Calculated properties

monoclinic hafnium dioxide [P21/c, no. 14], Zr_{Hf}–Cu_{i} pair, spin-1/2 center with charge +2 and roughly C1 symmetry
functional: HSE06
total spin-up minus spin-down population of the Cu atoms: 0.64 electrons
total spin-up minus spin-down population of the Hf atoms: -0.01 electrons
total spin-up minus spin-down population of the O atoms: 0.37 electrons
total spin-up minus spin-down population of the Zr atoms: 0.00 electrons

bare Mo(110) surface, band of the antisymmetric C-H stretch of CH3 bonded to O (2 modes per cell) at the reacting site before the step OMe* → H2C=O* + H* (earlier: OMe is adsorbed alone), 1.1 nm² supercell
functional: GGA-PBEsol
remark: not checked against measurements
out-of-plane IR intensity per cell: 0.0 km/mol

alpha-quartz silicon dioxide, S_{O}–Sn_{Si} pair, charge +1, spin 1/2, about C1 symmetry, nucleus: Si with 3 O at 1.58 to 1.59 Å and 1 S at 2.17 Å, 2.17 Å from the atom with the most spin
functional: r2SCAN on HSE06 geometries
remark: the isotropic part lacks core polarization
Fermi-contact hyperfine coupling a for silicon-29: 21.9 MHz
b(²⁹Si) (A∥ = a + 2b): 0.59 MHz

amorphous gallium-zinc oxide (1:5 Ga:Zn), Zn atom (bonded to 4 O; 2.63 Å from the defect) at interstitial H (charge +1; as a hydroxyl; nearest metals Zn at 2.4 Å, Zn at 2.5 Å, Zn at 2.5 Å, Zn at 2.6 Å and Zn at 2.6 Å)
functional: HSE06 on r2SCAN geometries
remark: such values missed their lab check; a learned potential made the glass
zinc-67 quadrupolar coupling C_Q: 17.9 MHz

gaseous P(CF3), name: (trifluoromethyl)phosphorus
functional: binary-encounter-Bethe (BEB) theory on G0W0 levels//ωB97X-D3(BJ)
remark: not checked against measurements
electron energy at which the ionization cross section peaks: 95 eV

amorphous mixed oxide of indium, gallium and zinc in the atomic proportions 4:1:1, O atom (bonded to 4 In; 2.76 Å from the defect) at an O vacancy (charge +2; the missing O was bonded to 3 In; nearest metals In at 2.3 Å, In at 2.5 Å, In at 2.8 Å, In at 3.0 Å and In at 3.1 Å)
functional: r²SCAN
remark: such values missed their lab check; a learned potential made the glass
¹⁷O quadrupole coupling C_Q (eQV_zz/h): 3.06 MHz
EFG tensor asymmetry: 0.56

antipolar Pbca Hf0.5Zr0.5O2 co-doped with 12.5% Gd on the cation sublattice and 6.25% F on the anion sublattice, zero external stress, random alloy modelled by one Hf14Zr14Gd4O60F4 SQS
functional: LDA
remark: not checked against measurements; 4f levels left out
calculated E_g (counting any defect levels): 3.95 eV

SiHCl3 on Ru/Si-terminated CsCl-type RuSi(110) precovered with 12.3 O atoms per square nanometre, 0.97 nm² surface supercell
functional: rev-vdW-DF2
remark: the surface itself rearranges; the layer rearranges into a lower form than its reference; the layer has a lower arrangement that the search missed; the search may have missed a lower arrangement of the layer; may include a further rebuilding of the surface
adsorbate net charge from Bader charge analysis: 0.01 e
ΔΦ (after minus before adsorption): 0.13 eV
highest harmonic wavenumber of the adsorbate: 2244 1/cm

amorphous indium-zinc oxide (1:3 In:Zn), O atom (bonded to 2 In and 2 Zn; 3.68 Å from the defect) at an O vacancy with one H 3.5 Å away (charge -1; as H on metal; the missing O was bonded to 1 In and 3 Zn; the metals nearest to the vacant site are Zn at 1.5 Å, Zn at 2.0 Å, Zn at 2.1 Å, In at 2.1 Å and In at 3.5 Å)
functional: r²SCAN
remark: not checked against measurements; a learned potential made the glass; it may ionize in a larger cell; metals trap two of the electrons, and in HSE06 such forms are almost never as stable as charge +1; without the cell's charged background, about 0.2 eV higher per unit of positive charge; with the core hole its sign may differ
ΔE_B(O 1s, initial state) with respect to the pristine-film O average: -0.18 eV
initial-state contribution to the O 1s binding energy shift, referenced to the same atom with no defect present: -0.26 eV

an extra H atom in amorphous Ru37Ta37N26, in one cell, at the most stable site, with nearby atoms Ta 1.88, Ta 2.00, N 2.40 Å away, without zero-point energy
functional: PBEsol on rescaled r2SCAN geometries
remark: not checked against measurements; a learned potential made the glass
energy of solution per solute atom at the most favorable site with respect to gas-phase H2: -0.53 eV

MgO (magnesia) [Fm-3m, no. 225], Sc_{Mg}–Ti_{Mg} pair, charge +1, spin 1, about C2v symmetry, nucleus: Ti with 6 O at 2.13 to 2.16 Å, part of the defect and with the most spin
functional: PBEsol on HSE06 geometries
remark: not checked against measurements
⁴⁷Ti QCC: -32.5 MHz

MFM capacitor at V = 0 (film: Pca21 Hf0.5Zr0.5O2 (001), both electrodes: Mo (110)), 8 cation planes thick, ordered alloy, bcc Mo strained to fit the film, abrupt single-domain model, polarization counted from cubic fluorite, with 1/2 O removed for each outermost cation at its top interface, at the top electrode
functional: r2SCAN+rVV10
remark: this method missed its lab check; includes any change in the interface's bonding
n-type SBH difference between polarization states (away from minus toward the electrode): 0.39 eV
effective screening length λ_eff: 0.033 Å

the aqueous equilibrium [Ru(C3H4N2)2(H2O)4]³⁺ ⇌ [Ru(C3H4N2)2(OH)(H2O)3]²⁺ + H⁺, ligand, in any protonation state: pyrazole
functional: r2SCAN-D4/SMD//B3LYP-D4 with no outer waters and a literature proton hydration energy
remark: the same calculation in ωB97M-V/SMD missed its lab check; the method's mean absolute error on like measurements is 4.0 log units
ionisation constant pKa at 25 °C: -6.2

beta-gallia [C2/m, no. 12], Zr_{Ga}–O_{i} pair, charge 0, spin 1/2, on the Ga site with 6 O at a mean 2.00 Å, about C1 symmetry, nucleus: Ga with 6 O at 1.86 to 2.18 Å, 3.35 Å from the atom with the most spin
functional: HSE06
remark: this charge is never the stable one
C_Q(⁶⁹Ga): -25.2 MHz
asymmetry parameter of the electric-field-gradient (EFG) tensor: 0.24
N↑ − N↓ in the atom's Voronoi cell: -0.002 electrons
net s-electron spin within the atom's projector augmented-wave sphere: -0.002 electrons
p-projected spin magnetization within the atom's PAW sphere: -0.002 electrons
atomic d spin population ρ_d (PAW sphere): 0.001 electrons

GaP (F-43m) with Te on 3.12% of the P sites (7.7×10²⁰ cm⁻³), periodic array of neutral dopants, at the undoped r2SCAN lattice, no spin-orbit coupling
functional: HSE06 on r2SCAN geometries
remark: not checked against measurements
number of free electrons per dopant atom: 1
calculated band gap E_g of the undoped host: 2.262 eV

amorphous mixed oxide of indium, gallium and zinc in the atomic proportions 3:2:1, In atom (bonded to 6 O; 3.90 Å from the defect) at an O vacancy (charge 0; the missing O was bonded to 1 In, 1 Ga and 2 Zn; nearest metals Ga at 1.7 Å, Zn at 2.0 Å, In at 2.4 Å, Zn at 2.5 Å and Ga at 3.2 Å)
functional: HSE06 on r2SCAN geometries
remark: such values missed their lab check, which had only other elements; a learned potential made the glass
¹¹⁵In NMR quadrupolar coupling parameter C_Q: 305 MHz